We ran HSE06 on r2SCAN+rVV10 geometries on antipolar orthorhombic (Pbca) Hf0.5Zr0.5O2 (clamped to the polar phase's (101) plane at 0% biaxial strain, in its own lowest orientation, one quasi-random Hf16Zr16O64 cell) (remark: not checked against measurements) and found that its film energy relative to the polar orthorhombic phase (Pca2_1) film is -10.4 meV per formula unit.
We ran PBEsol on La-doped tetragonal (P42/nmc) ZrO2 with La on 6.25% of cation sites and compensating vacancies on 1.56% of O sites (Zr30La2O63 SQS supercell, one configuration, matched to the polar phase's (001) plane at -2% biaxial strain, own lowest-energy orientation) (remark: the same calculation in r2SCAN+rVV10 missed its lab check) and found that its film energy relative to the polar orthorhombic phase (Pca2_1) film is -7.3 meV per formula unit.